{"formula": "Zn2F3I", "sg": "Cm", "xc": "optB88-vdW+U", "volume [Å³/atom]": 21}
{"formula": "Sc₆Bi₂SbS₃", "sg": "C2/m", "case": "+1.6% uniaxial strain along [010]", "xc": "MACE-MPA-0 (machine-learned potential)", "volume [Å³/atom]": 22}
{"formula": "Sr₂Pd₂Au₂SiGe₃", "sg": "C2", "xc": "r2SCAN+SOC", "volume [Å³/atom]": 20}
{"formula": "PtCoO₂", "sg": "R3̄m", "case": "+3% biaxial strain in the (10-10) plane", "xc": "PBEsol", "volume [Å³/atom]": 10}
{"formula": "CsK2LiCl4", "sg": "Cmmm", "xc": "r²SCAN", "volume [Å³/atom]": 30}
{"formula": "TiSnO₄", "sg": "I4₁md", "xc": "N12-SX", "volume [Å³/atom]": 11}
{"formula": "Cu₃Sc₂AlO₆", "sg": "C2/m", "xc": "LDA", "volume [Å³/atom]": 11}
{"formula": "SiGeCl₄", "sg": "Pmn2₁", "case": "+3% biaxial strain in the (100) plane", "xc": "HSE06+D3", "volume [Å³/atom]": 32}